Computed values

AgIn5Te8 [P-42m] was studied in HSE06, where its electron Fermi-surface complexity factor calculated with the HSE06 hybrid functional equals 0.9, its m_e* (HSE06, lightest direction) equals 0.12 m_e, its HSE06 conduction-band effective mass in the heavy-mass direction equals 0.16 m_e, its smallest HSE06 direct gap between the first and second conduction bands near the band edge equals 0.06 eV, its assured n-type complexity factor calculated with the HSE06 hybrid functional equals 0.9 and its assured electron density-of-states effective mass (HSE06) equals 0.12 m_e. Na2ReBr6 [R-3] was studied in HSE06 (remark: without spin-orbit coupling), where its electron Fermi-surface complexity factor calculated with the HSE06 hybrid functional equals 1.5, its m_e* (HSE06, lightest direction) equals 4.20 m_e, its HSE06 conduction-band effective mass in the heavy-mass direction equals 4.57 m_e, its smallest HSE06 direct gap between the first and second conduction bands near the band edge equals 0.02 eV, its assured n-type complexity factor calculated with the HSE06 hybrid functional equals 0.8 and its assured electron density-of-states effective mass (HSE06) equals 3.95 m_e. Within HSE06, IrSbTe [P2_13] is found to have an electron Fermi-surface complexity factor calculated with the HSE06 hybrid functional of 0.9, a m_e* (HSE06, lightest direction) of 0.75 m_e, a HSE06 conduction-band effective mass in the heavy-mass direction of 0.75 m_e, a smallest HSE06 direct gap between the first and second conduction bands near the band edge of 0.31 eV, an assured n-type complexity factor calculated with the HSE06 hybrid functional of 0.9 and an assured electron density-of-states effective mass (HSE06) of 0.71 m_e. Within HSE06, AgZnGaSe3 [Cm] is found to have an electron Fermi-surface complexity factor calculated with the HSE06 hybrid functional of 0.9, a m_e* (HSE06, lightest direction) of 0.12 m_e, a HSE06 conduction-band effective mass in the heavy-mass direction of 0.15 m_e, a smallest HSE06 direct gap between the first and second conduction bands near the band edge of 1.89 eV, an assured n-type complexity factor calculated with the HSE06 hybrid functional of 0.9 and an assured electron density-of-states effective mass (HSE06) of 0.13 m_e.